Computed values

1. cubic AsFe3 in Pm-3m, No. 221: r2SCAN bulk modulus B_0 153 GPa
2. rhombohedral B2NiO6Pd in R-3, No. 148: r2SCAN+U bulk modulus B_0 181 GPa
3. Cu8SnS8 in P-4m2: r2SCAN bulk modulus B_0 85 GPa
4. LuSeI in Pmmn: r2SCAN+rVV10 bulk modulus B_0 22 GPa
5. trigonal Ag2RbS4Sb in P3221, No. 154: r2SCAN+rVV10 bulk modulus B_0 38 GPa
6. monoclinic AgGeP3Si in Cm, No. 8: r2SCAN bulk modulus B_0 86 GPa
7. tetragonal AuCoNSr2 in P4/mmm, No. 123: r2SCAN bulk modulus B_0 70 GPa
8. monoclinic C10H18MnN2O8 in P21/c, No. 14: r2SCAN+rVV10 bulk modulus B_0 19 GPa
9. MnRhSb in F-43m: r2SCAN bulk modulus B_0 121 GPa
10. cubic MoV4W in F-43m, No. 216: r2SCAN bulk modulus B_0 237 GPa
11. tetragonal Ca3SrZn4 in P4/mmm, No. 123: r2SCAN bulk modulus B_0 34 GPa
12. tetragonal CrMn2NSn in P4/mmm, No. 123: r2SCAN bulk modulus B_0 99 GPa
13. tetragonal InNa2Se4Tl in I-4, No. 82: r2SCAN+rVV10 bulk modulus B_0 23 GPa
14. W3Mo in Cmmm: r2SCAN bulk modulus B_0 309 GPa
15. tetragonal Ru2TaY in P4/mmm, No. 123: r2SCAN bulk modulus B_0 175 GPa
16. tetragonal CdS2Zn in P-4m2, No. 115: r2SCAN bulk modulus B_0 69 GPa
17. Y2NiGaGe5 in Amm2: r2SCAN bulk modulus B_0 89 GPa
18. monoclinic BaGeO3 in C2/c, No. 15: r2SCAN bulk modulus B_0 73 GPa
19. orthorhombic PdSi3Y2 in Fmmm, No. 69: r2SCAN bulk modulus B_0 109 GPa
20. Ca2HfPt7P3 in I-4m2: r2SCAN bulk modulus B_0 164 GPa
21. orthorhombic GaGeY2 in Amm2, No. 38: r2SCAN bulk modulus B_0 80 GPa
22. monoclinic Br4CsRb2Tl in P2/m, No. 10: r2SCAN+rVV10 bulk modulus B_0 17 GPa
23. IrPt6Zn in C2/m: r2SCAN bulk modulus B_0 261 GPa
24. monoclinic C3N2OZr6 in C2/m, No. 12: r2SCAN bulk modulus B_0 236 GPa